Simulation summary

## MnFeS₂ (Pna2₁)
DFT (r2SCAN) results
V/N: 20.2 Å³/atom